Simulation summary

Calculations on aqueous-phase scission of the germanium–tin bond in Ge(OH)3-SnH3 (a molecular model for GeSn) by the F⁻ ion (with 3 extra explicit water molecules and 1 M etchant, via an associative route) with B3LYP-D4/C-PCM (remark: this method missed its lab check) yield a Gibbs energy rise at 25 °C (between the two points that set ωB97M-V's barrier) of 132.0 kJ/mol.

With PBEsol on r2SCAN+rVV10 geometries, we obtain for polar orthorhombic Pca2₁ Hf0.5Zr0.5O2 with Y on an Hf site paired with a vacant O site at the 180° domain wall on (100) (wall migration path with O inside its original cation tetrahedron, cation layers stacked alternately along c, same tetragonal pattern and aligned polar layers across the wall, defect (q = +1) on nonpolar parent sites (0, 0, 0) and (0.25, -0.25, -0.25), O site of coordination number 3, one defect for every 51 Å² of wall) (remark: not checked against measurements; the wall slides freely from some places; the fixed cell favours places midway through a step; depends on the cell's width; uncorrected for its images' field, which can attract the wall) a highest overall climb for the wall to pass the defect (easier direction) of 0.824 eV and a highest overall climb for the wall to pass the defect (harder direction) of 1.030 eV.

With PBEsol + dilute-defect thermodynamics with r2SCAN vibrations, we obtain for Zr(Si) in ZrSi2 [#63] (lowest among the forms found for sites of Wyckoff multiplicity 4 and point symmetry m2m) (remark: not checked against measurements) a log10 of the equilibrium concentration per lattice site at 400 °C (stoichiometric crystal) of -27.5, a log10 of the equilibrium concentration per lattice site at 400 °C (0.2 at.% excess Si) of -37.0 and a log10 of the equilibrium concentration per lattice site at 400 °C (0.2 at.% excess Zr) of -6.6.

With r2SCAN, we obtain for wurtzite GaN with Y on 8.33% of the cation sites (stress-free, one quasi-random Ga44Y4N48 cell) (remark: not checked against measurements) an electromechanical coupling kt² of 3.2 %.

Calculations on the Ni_Si substitutional defect at the coincidence interface formed by the Si-terminated (111) surfaces of NiSi2 and zinc-blende SiC (9:13 surface-cell coincidence at 13.9° rotation, SiC strained by 2.9% and 2.9%, one antisite atom per 1.13 nm²) with RPBE (remark: the same calculation in r2SCAN missed its lab check; an idealized interface, with no sites tried inside the SiC; the conductor would break within itself first) yield a Rice-Wang change in the work of separation per antisite atom (negative if embrittling) (antisite atom on the NiSi2 fracture surface) of -0.18 eV.

With RPBE, we obtain for Ta substituting for Si at the Σ11 (113)[1-10] symmetric tilt grain boundary in fluorite CoSi2 (segregant areal density 1.07 nm^-2) (remark: not checked against measurements) a segregation energy from the same sort of site in bulk CoSi2 (negative if bound) (most stable site) of -0.49 eV.

With LC-ωPBE, we obtain for a Si•(Si₂Ge) dangling bond near the HfO2/SiO2/Si0.75Ge0.25(001) interface with the Si0.75Ge0.25 held to the Si in-plane lattice (0.4 Å into the Si0.75Ge0.25 from interface 1, the upper (001) face of Si0.75Ge0.25 against SiO2, total charge 0, reaction: Si• + H2 → Si-H + H) (remark: one path at one site in one model; the released atom ends up bonded, not free; the same calculation in HSE06 missed its lab check) a forward barrier of 1.24 eV.

With transition-state theory on r2SCAN+rVV10, we obtain for the etch step *WI3 + *I → WI4(g) (the W is an adatom, and takes I from the terrace) on W(110) with 3.5 I per nm² on its terrace (1.13 nm² cell) (remark: not checked against measurements; other bonds change too; the products lie above the transition state) a log10 of the rate constant of crossing the barrier in s⁻¹ (25 °C) of 6.3, a log10 of the rate constant of crossing the barrier in s⁻¹ (250 °C) of 8.9 and a log10 of the rate constant of crossing the barrier in s⁻¹ (600 °C) of 10.3.

With HSE06, we obtain for F_O in the TiN(001)/a-HfO2/TiN(001) stack with 5.2 excess O per nm² (site in the amorphous HfO2 film with 4 Hf bonds, 9.5 Å from the electrode's outermost plane at interface 1, 8.6×10¹³ cm⁻²) (remark: one site in one model) a charge state at the electrode's Fermi level of 1 e, a number of Bader electrons that the electrode gains from the defect of 0.35, a length of the F atom's shortest bond, to Hf of 2.2 Å and a Bader charge of the F atom of -0.83 e.

Calculations on C on O's site in alpha-Al2O3 [R-3c] (charge +3, spin 1/2, about C1 symmetry, nucleus: Al with 5 O at 1.76 to 2.07 Å and 1 C at 2.16 Å, 2.16 Å from the atom with the most spin) with DD-PBE0 on HSE06 geometries (remark: the isotropic part lacks core polarization) yield an isotropic ²⁷Al hyperfine coupling a of 32.2 MHz and an axial ²⁷Al hyperfine coupling b (A∥ = a + 2b) of 5.40 MHz.

With r2SCAN on r2SCAN+rVV10 geometries, we obtain for intact adsorbed NEt3 on Ru(0001)-(2×2) with 0.25 ML of O in hcp sites (adsorbate coverage of 0.99 per nm²) a work function with the adsorbate of 4.20 eV.

Calculations on the gas-phase dissociation Zn(OMe) → Zn + OCH3 with PBE0-D3(BJ)//ωB97X-D3(BJ) (remark: not checked against measurements) yield a bond dissociation energy at 0 K of 1.08 eV.